DFT results

[r2SCAN shifted to the HSE06 gap] PbBiCu₄FeS₆ in Pmc2₁: refractive index at 589 nm (along a) = 3.97, refractive index at 589 nm (along b) = 4.05, refractive index at 589 nm (along c) = 3.79
[r2SCAN+rVV10 shifted to the HSE06 gap] Na₂WS₄ in I4̄2m: refractive index at 589 nm (across c) = 2.68, refractive index at 589 nm (along c) = 2.73
[r2SCAN+rVV10 shifted to the HSE06 gap] C₁₀H₁₃NO in P2₁: refractive index at 589 nm (at 44° from a) = 1.65, refractive index at 589 nm (along b) = 1.70, refractive index at 589 nm (at 29° from c) = 1.82
[r2SCAN+rVV10 shifted to the HSE06 gap] C11H13N5O4 in P21: refractive index at 589 nm (along b) = 1.67, refractive index at 589 nm (at 21° from a) = 1.68, refractive index at 589 nm (at 24° from c) = 1.89
[r2SCAN+rVV10 shifted to the HSE06 gap] tetradymite (Bi₁₄Te₁₃S₈): refractive index at 589 nm (across c) = 6.31, refractive index at 589 nm (along c) = 5.59
[r2SCAN shifted to the HSE06 gap] EuYbH₂Br₂ in P4mm: refractive index at 589 nm (across c) = 2.20, refractive index at 589 nm (along c) = 2.13
[r2SCAN+U shifted to the HSE06 gap] PbMoF₅ in C2/c: refractive index at 589 nm (at 9° from c) = 1.68, refractive index at 589 nm (along b) = 1.68, refractive index at 589 nm (nearly perpendicular to the bc plane) = 1.72
[r2SCAN+rVV10 shifted to the HSE06 gap] C₁₄H₁₈N₄O₁₂Zn in P1̄: refractive index at 589 nm (at 15° from c) = 1.48, refractive index at 589 nm (at 28° from b) = 1.82, refractive index at 589 nm (at 43° from a) = 1.84
[r2SCAN shifted to the HSE06 gap] Rb₂TlPuO₆ in I4/mmm: refractive index at 589 nm (across c) = 2.21, refractive index at 589 nm (along c) = 2.27
[r2SCAN shifted to the HSE06 gap] CsPr(SeO₄)₂ in P3̄: refractive index at 589 nm (across c) = 1.62, refractive index at 589 nm (along c) = 1.65
[r2SCAN+rVV10 shifted to the HSE06 gap] C₁₀H₈Cl₂I₂N₂Pt in C2/c: refractive index at 589 nm (along b) = 1.84, refractive index at 589 nm (at 9° from c) = 2.00, refractive index at 589 nm (nearly perpendicular to the bc plane) = 2.22
[r2SCAN+rVV10 shifted to the HSE06 gap] ordered Rb₀.₅Li₀.₅Br in Cmcm: refractive index at 589 nm (along a) = 1.68, refractive index at 589 nm (along b) = 1.69, refractive index at 589 nm (along c) = 1.68
[r2SCAN+U shifted to the HSE06 gap] calcium ferrite in Pmmn: refractive index at 589 nm (along a) = 2.15, refractive index at 589 nm (along b) = 2.01, refractive index at 589 nm (along c) = 2.16
[r2SCAN shifted to the HSE06 gap] NaZrO(PO₄) in C2/c: refractive index at 589 nm (perpendicular to the bc plane) = 1.69, refractive index at 589 nm (along b) = 1.72, refractive index at 589 nm (along c) = 1.86
[r2SCAN shifted to the HSE06 gap] WTeO₆ in R3̄: refractive index at 589 nm (across c) = 2.32, refractive index at 589 nm (along c) = 2.36
[r2SCAN shifted to the HSE06 gap] LaIO5 in C2/c: refractive index at 589 nm (along b) = 1.92, refractive index at 589 nm (along c) = 1.94, refractive index at 589 nm (perpendicular to the bc plane) = 1.97